Calculated properties

GLLB-SC run on N (space group No. 12), at 1 GPa (remark: doubtful: the differences between the cells may be largely numerical noise or rounding) finished: me* = 1.81 m_e
DFT-r2SCAN run on YbNi2Ge2 (space group No. 139) finished: length of lattice vector a = 4.014 angstrom, unit-cell parameter c = 9.832 angstrom, density = 9.135 g/cm^3, nearest-neighbor distance averaged over all atoms = 2.486 angstrom, minimum first-shell distance around Ni = 2.329 angstrom, distance from Ni to its farthest first-shell neighbor = 2.329 angstrom [experimental value: a = 4.001, c = 9.733 Å (CeAl2Ga2 type)]